Simulation summary

Q: What does r2SCAN meta-GGA give for a (3 1 0)-oriented surface of Cr₄Re in I4/m (remark: on (310), with the saddle 0.44 eV below the gas)?
A: The activation barrier Ea for dissociative adsorption of H₂O(g) calculated with the r2SCAN functional is 0.00 eV.

Q: What does r2SCAN meta-GGA give for the (011) surface of Ca3Au4Ga4 in Immm (remark: on (011), with the saddle 0.50 eV below the gas)?
A: The activation barrier Ea for dissociative adsorption of H₂O(g) calculated with the r2SCAN functional is 0.00 eV.

Task: estimate the r2SCAN meta-GGA result for a (3 1 0)-oriented surface of ordered W₀.₈Mo₀.₂ in I4/m (remark: on (310), with the saddle 0.24 eV below the gas).
Answer: activation barrier Ea for dissociative adsorption of H₂O(g) calculated with the r2SCAN functional 0.00 eV

Q: What does r2SCAN meta-GGA give for a (0001)-oriented surface of Ru₄Ir₃ in R3̄m (remark: on the Ru side of (0001), next to Ru)?
A: The activation barrier Ea for dissociative adsorption of H₂O(g) calculated with the r2SCAN functional is 0.34 eV, the dissociation barrier of adsorbed H₂O (r2SCAN) is 0.83 eV, the ETS for H₂O dissociation in r2SCAN is 0.341 eV and the dissociative chemisorption energy of H₂O with fragments on neighbouring sites at the r²SCAN level is -0.83 eV.

Task: estimate the r2SCAN meta-GGA result for a (0 1 0)-oriented surface of Sc₇As₂Te₂ in Imm2 (remark: on the Sc side of (010)).
Answer: activation barrier Ea for dissociative adsorption of H₂O(g) calculated with the r2SCAN functional 0.00 eV

Q: What does r2SCAN meta-GGA give for a (1 1 0)-oriented surface of Hf₃Cu₄ in I4/mmm (remark: on (110), with the saddle 1.02 eV below the gas)?
A: The activation barrier Ea for dissociative adsorption of H₂O(g) calculated with the r2SCAN functional is 0.00 eV.

Task: estimate the r2SCAN meta-GGA result for a (0 0 1)-oriented surface of Heusler Co₂MnGa (remark: on the Co side of (001), with the saddle 0.18 eV below the gas).
Answer: activation barrier Ea for dissociative adsorption of H₂O(g) calculated with the r2SCAN functional 0.00 eV

Q: What does r2SCAN meta-GGA give for a (1 0 0)-oriented surface of ZrTa₃C₄ in I4/mmm (remark: on (100), with the saddle 0.21 eV below the gas)?
A: The activation barrier Ea for dissociative adsorption of H₂O(g) calculated with the r2SCAN functional is 0.00 eV.